First-principles data

Within r²SCAN ΔSCF on r²SCAN+rVV10 geometries, a surface Hf atom (bonded to 5 F, and to F of the adsorbate; 0.1 Å above the adsorbate-free surface's top heavy atom) beside reacted F2 (split into 2 × F (on Hf)) on surface-fluorinated (-111)-oriented monoclinic HfO2 (fluorine areal density 18.3 nm⁻²) (surface concentration Γ = 0.76 nm⁻²) (remark: its lab check passed, but had no case like this; the surface is metastable, as it has a lower form; its calibration, in a metal, may not carry over; other products may be lower; less sure for a transition metal in a compound) is found to have an EB(Hf 4f7/2) (adsorbate-free surface E_vac = 0, calibrated to one experimental line) of 25.92 eV.

Within r²SCAN ΔSCF on r²SCAN+rVV10 geometries, a Hf atom (in Cl2HHfSe; bonded to 2 Cl and Se, and to 2 O of the surface) of the adsorbed product of the step O-HfCl3* + H2Se → O-HfCl2(SeH)* + HCl (earlier: HfCl4 binds at O-H and loses Cl as HCl) on α-cristobalite SiO2(101) surface with 4.9 single silanol groups per nm² (surface concentration Γ = 0.61 nm⁻²) (remark: its lab check passed, but had no case like this; its calibration, in a metal, may not carry over; the product may have lower forms; less sure for a transition metal in a compound) is found to have an EB(Hf 4f7/2) (adsorbate-free surface E_vac = 0, calibrated to one experimental line) of 22.93 eV.